DFT results

HSE06-D3//r2SCAN+rVV10 predicts that H2O2 adsorbed on fluorinated bixbyite Y2O3(111), with 3.1 bridging F per nm² (coverage 0.52 per nm², reacted: split into O2H (on Y) and H (on O), 1 O-H bond opened) (remark: not checked against measurements; other products may be lower) has a reactive adsorption energy from the gas (negative if exothermic) of -2.20 eV. vdW-DF2 predicts that O3 adsorbed on bare Nb(110) (coverage 0.81 per nm², reacted: split into 3 × O (on Nb), 2 O-O bonds opened) (remark: the same calculation in r2SCAN+rVV10 missed its lab check) has a reactive adsorption energy from the gas (negative if exothermic) of -16.30 eV. rev-vdW-DF2//r2SCAN+rVV10 gives ClF3 on the clean wurtzite ZnO(10-10) surface (coverage 0.75 per nm², reacted: split into F2Cl (on O and Zn) and F (on Zn), 1 Cl-F bond opened) (remark: not checked against measurements; other products may be lower) a reactive adsorption energy from the gas (negative if exothermic) of -2.68 eV. r2SCAN+rVV10 gives BCl3 on 1 ML F-capped Si(111) (one F atop each top Si) (coverage 0.87 per nm², reacted: split into BFCl2 (with F from the surface, unbound) and Cl (on Si), 1 B-Cl bond opened) (remark: not checked against measurements; an idealized termination; other products may be lower) a reactive adsorption energy from the gas (negative if exothermic) of -0.70 eV. HSE06-D3//r2SCAN+rVV10 gives H2O2 adsorbate on a clean GaN(10-10) substrate (coverage 1.01 per nm², reacted: split into O2H (on Ga) and H (on N), 1 O-H bond opened) (remark: not checked against measurements; other products may be lower) a reactive adsorption energy from the gas (negative if exothermic) of -2.84 eV. HSE06-D3//r2SCAN+rVV10 predicts that CF2 adsorbed on fluorinated rutile GeO2(110) with 5.6 terminal and 5.6 bridging F per nm² (coverage 0.93 per nm², reacted: CF3 (with F from the surface, on Ge)) (remark: not checked against measurements; depends on the slab's thickness; other products may be lower) has a reactive adsorption energy from the gas (negative if exothermic) of -1.29 eV. rev-vdW-DF2//r2SCAN+rVV10 predicts that O3 adsorbed on α-cristobalite SiO2(101) with 4.9 Si-H per nm² (coverage 0.61 per nm², reacted: split into OH (with H from the surface, on Si) and O2H (with H from the surface, on Si), 1 O-O bond opened) (remark: not checked against measurements; other products may be lower) has a reactive adsorption energy from the gas (negative if exothermic) of -7.11 eV. r2SCAN+rVV10 predicts that SiMe2(NMe2)2 adsorbed on bare TiN(111), ending in Ti (coverage 1.08 per nm², reacted: split into SiC4H10N (on Ti), 2 × H (on Ti) and C2H6N (on Ti), 1 Si-N and 2 C-H bonds opened) (remark: this method missed its lab check; the slab's magnetism is unchecked; the slab's magnetism is probably much exaggerated; other products may be lower) has a reactive adsorption energy from the gas (negative if exothermic) of -6.08 eV.